Simulation summary

TASK predicts that a near-interface V_O–H complex for SiO<sub>2</sub> on strain-relaxed Si<sub>0.25</sub>Ge<sub>0.75</sub>(001) (0.0 Å from interface 1 on the amorphous SiO<sub>2</sub> side) (remark: one site in one model; the same calculation in HSE06 missed its lab check) has a trap energy E<sub>T</sub> − E<sub>V</sub> for the +1/-1 transition, with respect to the Si<sub>0.25</sub>Ge<sub>0.75</sub> valence band of 0.13 eV.